Compound & Symmetry & Case & Functional & Result \\
\hline
LiAlGe₃ & Pnma & - & HSE06+D3 & density 4.32 g/cm^3 \\
Cu₂Ta₄O₁₁ & P2₁/m & - & r²SCAN+U & density 8.13 g/cm^3 \\
La₂LuYTi₄O₁₀S₄ & Amm2 & - & r²SCAN & density 5.00 g/cm^3; formation energy with respect to competing phases 17 meV per atom; cohesion energy 6.59 eV per atom \\
ScHfB₄ & Immm & - & GGA-PBEsol & density 7.57 g/cm^3; formation energy with respect to competing phases -1 meV per atom; DOS at E_F 0.19 per eV per atom \\
TlBi₂ & Cmmm & spin polarisation off & r²SCAN+rVV10 & density 11.03 g/cm^3; cohesion energy 2.48 eV per atom; DOS at E_F 0.469 per eV per atom \\
Zn₃TeO₆ & R-3 & - & r²SCAN & density 6.22 g/cm^3; formation energy with respect to competing phases 30 meV per atom; cohesion energy 3.82 eV per atom \\
BaLu₂MnO₅ & Pnma & - & r²SCAN+U & density 8.44 g/cm^3; formation energy with respect to competing phases 23 meV per atom \\
PtSnTe₂Cl₂ & R-3m & - & r²SCAN+rVV10 & density 6.16 g/cm^3; formation energy with respect to competing phases 86 meV per atom; cohesion energy 3.61 eV per atom \\